DFT results

compound, method, remark, rate per path of hopping in the easiest direction (25 °C) [s⁻¹], rate per path of hopping in the easiest direction (100 °C) [s⁻¹], rate per path of hopping in the easiest direction (250 °C) [s⁻¹], rate per path of hopping in the easiest direction (400 °C) [s⁻¹]
single Ag atom adsorbed on Ru(0001), transition-state theory on r2SCAN+rVV10, "this method missed its lab check on barriers; the program warned about an electronic state; only a scale, as the barrier is under 3 kT", 7.5e+10, 1.3e+11, 2.4e+11, 3.4e+11
isolated Ru adatom on Cu(110) under 3% biaxial compressive strain, transition-state theory on r2SCAN+rVV10, "not checked against measurements; the adatom is metastable, as it's lower once it enters or rearranges the surface", 140000, 4e+06, 1.9e+08, 1.6e+09